{"formula": "TaN", "sg": "P6̄m2, #187", "case": "WC-type, [21̄1̄0] tension under a constant hydrostatic pressure of 8 GPa, other stress components relaxed, stress and strain relative to the hydrostatic state", "xc": "r2SCAN meta-GGA", "effective elastic modulus of the slowest sound wave at tensile strain ε = 20% [GPa]": 48.4}